Calculated properties

Cd3Ge3S2Se2Te2 (space group Cm) / r2SCAN (remark: doubtful: the gap is so narrow that the bands may be inverted) / mean electron mass: 0.24 m_e